HSE06 hybrid DFT run on Sr2LaYO8 (Cm) finished: mixing enthalpy with respect to C2/m SrLaO4 and C2/m SrYO4 = 5.031 meV/atom